First-principles data

Calculations on InHf₄ZnC₂ in P6̄m2, #187 with DFT-LDA (remark: doubtful: it includes the strain energy of another functional's geometry) yield a formation enthalpy of -0.66 eV/atom.
Calculations on AgTiZr₂ in P4₂/mmc, #131 with r2SCAN meta-GGA yield a volume of 19.9 Å3/atom.
With HISS, we obtain for BeCdSSe in P3m1, #156 a theoretical VBM–CBM gap of 2.29 eV.
Calculations on WSnBaO₆ in P312, #149 with CHGNet 0.3.0+D3(BJ) (machine-learned potential) yield a min. optical phonon freq. at Γ (imag. as negative) of 84.06 cm^-1.
Calculations on MnCs₂Cl₄Br₂ in I4/mmm, #139 with PBEsol+U yield a net spin moment of 0.33 μB/atom.
With GGA-PBEsol, we obtain for ordered CdIn₀.₅Ga₁.₅O₄ in R3̄m, #166 a n∞ (orientational average) of 2.189.
Calculations on ordered In₀.₂₅Ga₀.₅Al₀.₂₅As in Pmm2, #25 ((100) in-plane biaxial strain of +1.6%) with HSE06 hybrid DFT yield a min. optical phonon freq. at Γ (imag. as negative) of 58.76 cm^-1.
Calculations on TaVO₄ in I4₁md, #109 with GGA-PBEsol yield a net spin moment of 0.33 μB/atom.
With PET-OMat-S (machine-learned potential), we obtain for In₃AuAs₂Te₂ in P4̄m2, #115 a min. optical phonon freq. at Γ (imag. as negative) of 24.31 cm^-1.
Calculations on NiMoZrHf in P4mm, #99 with r2SCAN meta-GGA yield a volume of 17.2 Å3/atom.
With HSE12, we obtain for Ir₂Pt in P3̄m1, #164 a DOS near EF (about ±0.2 eV) of 0.701 states/eV per atom and an avg. Fermi velocity vF of 7.597 10⁵ m/s.
Calculations on InZnPdBa in R3m, #160 with DFT-LDA (remark: doubtful: it includes the strain energy of another functional's geometry) yield a formation enthalpy of -0.45 eV/atom.
Calculations on orthorhombic SnAg₃ with DFT-LDA yield a DOS near EF (about ±0.2 eV) of 0.279 states/eV per atom.
Calculations on ordered Cd₀.₇₅Zn₀.₂₅S₀.₁₂₅Se₀.₈₇₅ in P3m1, #156 with Stillinger-Weber (force field) yield a volume of 26.0 Å3/atom.
With PET-MAD-S 1.6 (machine-learned potential), we obtain for Mo₂W₄TiTa in P4̄m2, #115 an incompressibility of 203 GPa.
Calculations on ZrPd2Sn in P63/mmc with HSE06 hybrid DFT yield a theoretical VBM–CBM gap of 0.00 eV.